[GGA-PBEsol] YIrZn [P31m, trigonal], Cd-on-Zn substitution (Cd_Zn), 1 of 9 replaced: substitutional energy = 0.41 eV
[SCAN+rVV10] wolframite-type MgMoO4, Pd-on-Mo substitution (Pd_Mo), 1 of 4 replaced (remark: doubtful: it includes the strain energy of another functional's geometry): substitutional energy = 9.01 eV
[r2SCAN+SOC] MgTiCu4 [F-43m, cubic], Zr-on-Ti substitution (Zr_Ti), 1 of 4 replaced: substitutional energy = -0.53 eV
[PET-OMAD-S (machine-learned potential)] Mg4NiZn [Fmmm], Ga substituting for Zn, 1 in 4: substitutional energy = -0.28 eV
[r2SCAN+rVV10] V3Co2Ga2 [R-3m, rhombohedral], Ta-on-vanadium substitution (Ta_V) (next to 4 Co, 6 Ga and 4 V), 1 of 12 replaced (remark: doubtful: it includes the strain energy of another functional's geometry): substitutional energy = 0.86 eV
[GGA-PBEsol] ordered Ga0.875Al0.125Sb [Amm2, orthorhombic], Ge-on-Ga substitution (Ge_Ga) (site 3 of 4), 1 of 14 replaced (remark: doubtful): substitutional energy = 0.70 eV
[HSE] hexagonal VB2, Lu-on-vanadium substitution (Lu_V), 1 of 8 replaced: substitutional energy = 1.22 eV
[BEEF-vdW] NpCo2 [Fd-3m], Au substituting for Co, 1 in 16 (remark: doubtful: it includes the strain energy of another functional's geometry): substitutional energy = 0.74 eV